Calculated properties

SCAN predicts that NaK2I3 (P-3m1) has a calculated band gap of 4.42 eV.

r2SCAN+D3(BJ) gives Nb2 Se3 Te1 (P3m1) a calculated band gap of 0.00 eV.